Simulation summary

## gas-phase dissociation W(CO)4(PMe3) → W(CO)3(PMe3) + CO
B2GP-PLYP-D3(BJ)//ωB97X-D3(BJ) results
remark: not checked against measurements
ΔE_diss(0 K): 2.07 eV

## gas-phase dissociation B(NH2)(NHtBu)2 → B(NH2)(NHtBu) + NHtBu
B2GP-PLYP-D3(BJ)//ωB97X-D3(BJ) results
remark: not checked against measurements
ΔE_diss(0 K): 4.90 eV

## gas-phase dissociation YCl2(NMe2) → YCl(NMe2) + Cl
PBE0-D3(BJ)//ωB97X-D3(BJ) results
remark: not checked against measurements
ΔE_diss(0 K): 5.35 eV

## gas-phase dissociation MnCp(CO)(PH3) → Mn(CO)(PH3) + Cp
PBE0-D3(BJ)//ωB97X-D3(BJ) results
remark: not checked against measurements; a ground state's spin is unsure
ΔE_diss(0 K): 3.50 eV

## gas-phase homolytic dissociation of TiCl4(thf) into TiCl3(thf) and an Cl atom, thf: tetrahydrofuran
B2GP-PLYP-D3(BJ)//ωB97X-D3(BJ) results
remark: not checked against measurements
ΔE_diss(0 K): 3.25 eV

## gas-phase dissociation ZnEt2(OH2) → ZnEt(OH2) + C2H5
CCSD(T)//ωB97X-D3(BJ) results
remark: not checked against measurements
ΔE_diss(0 K): 3.02 eV

## the gas-phase dissociation Cr(CO)5(PH3) → Cr(CO)4(PH3) + CO
PBE0-D3(BJ)//ωB97X-D3(BJ) results
remark: not checked against measurements
ΔE_diss(0 K): 1.91 eV

## the gas-phase dissociation RhCp(vtms) → Rh(vtms) + Cp, vtms: vinyltrimethylsilane
r2SCAN-D4//ωB97X-D3(BJ) results
remark: not checked against measurements
ΔE_diss(0 K): 3.63 eV